{"formula": "AlO₂H", "sg": "Pmn2₁, no. 31", "xc": "r2SCAN+rVV10", "net magnetic moment μ [μ_B/atom]": 0.00}
{"formula": "BaBi3", "sg": "Pm-3m", "xc": "r2SCAN+rVV10", "net magnetic moment μ [μ_B/atom]": 0.00}
{"formula": "Ba2PtGe3", "sg": "P6/mmm", "xc": "r2SCAN meta-GGA", "net magnetic moment μ [μ_B/atom]": 0.00}
{"formula": "Na₄TeI₂", "sg": "R3̄m, no. 166", "xc": "r2SCAN+rVV10", "net magnetic moment μ [μ_B/atom]": 0.00}
{"formula": "Mg₃NF₃", "sg": "Pm3̄m, no. 221", "xc": "r2SCAN meta-GGA", "net magnetic moment μ [μ_B/atom]": 0.00}
{"formula": "lutetium hafnium hydride LuHfH₄", "sg": "P4/mmm, no. 123", "xc": "r2SCAN+rVV10", "net magnetic moment μ [μ_B/atom]": 0.00}
{"formula": "Sr-Ni-In compound SrNi₄In", "sg": "F4̄3m, no. 216", "xc": "DFT (PBE)", "net magnetic moment μ [μ_B/atom]": 0.00}
{"formula": "Sr-Au compound SrAu", "sg": "Cmcm, no. 63", "xc": "DFT (PBE)", "net magnetic moment μ [μ_B/atom]": 0.00}
{"formula": "Mo₄NbB₂As", "sg": "I4/mcm, no. 140", "xc": "r2SCAN+rVV10", "net magnetic moment μ [μ_B/atom]": 0.00}
{"formula": "SrPd2As2", "sg": "P4/mmm", "xc": "r2SCAN meta-GGA", "net magnetic moment μ [μ_B/atom]": 0.00}
{"formula": "Zn₃CaC₂O₈", "sg": "P2₁/m, no. 11", "xc": "r2SCAN meta-GGA", "net magnetic moment μ [μ_B/atom]": 0.00}
{"formula": "Si17P10S3", "sg": "Pm", "xc": "r2SCAN meta-GGA", "net magnetic moment μ [μ_B/atom]": 0.00}
{"formula": "Ca2Pd6H", "sg": "R3m", "xc": "r2SCAN meta-GGA", "net magnetic moment μ [μ_B/atom]": 0.00}
{"formula": "lead cadmium bromide PbCd₂Br₆", "sg": "R3̄m, no. 166", "xc": "r2SCAN+rVV10", "net magnetic moment μ [μ_B/atom]": 0.00}
{"formula": "rock-salt ThSe", "xc": "r2SCAN+rVV10", "net magnetic moment μ [μ_B/atom]": 0.00}
{"formula": "yttrium scandium ruthenium hydride Y₂Sc₂Ru₃H₂", "sg": "I4/mmm, no. 139", "xc": "r2SCAN meta-GGA", "net magnetic moment μ [μ_B/atom]": 0.00}
{"formula": "Li6SnGe2O9", "sg": "Cmc21", "xc": "r2SCAN meta-GGA", "net magnetic moment μ [μ_B/atom]": 0.00}
{"formula": "Nb-Ni-Sn compound Nb₅NiSn₃", "sg": "P6₃/mcm, no. 193", "xc": "r2SCAN meta-GGA", "remark": "the magnetic order is undecided", "net magnetic moment μ [μ_B/atom]": 0.09}
{"formula": "magnesium aluminum telluride MgAl₂Te₄", "sg": "P3m1, no. 156", "xc": "vdW-DF3-opt2", "net magnetic moment μ [μ_B/atom]": 0.00}
{"formula": "barium yttrium indium telluride Ba₂YInTe₅", "sg": "Cmc2₁, no. 36", "xc": "r2SCAN+rVV10", "net magnetic moment μ [μ_B/atom]": 0.00}
{"formula": "yttrium nickel rhodium iodide Y₂NiRhI", "sg": "P6̄m2, no. 187", "xc": "r2SCAN+rVV10", "net magnetic moment μ [μ_B/atom]": 0.00}
{"formula": "barium zinc silicide BaZnSi", "sg": "P6₃/mmc, no. 194", "xc": "r2SCAN meta-GGA", "net magnetic moment μ [μ_B/atom]": 0.00}
{"formula": "lanthanum rhodium germanide LaRhGe", "sg": "P2₁/c, no. 14", "xc": "r2SCAN meta-GGA", "net magnetic moment μ [μ_B/atom]": 0.00}
{"formula": "Mg-Cu-Sn compound MgCuSn", "sg": "P4/nmm, no. 129", "xc": "r2SCAN meta-GGA", "net magnetic moment μ [μ_B/atom]": 0.00}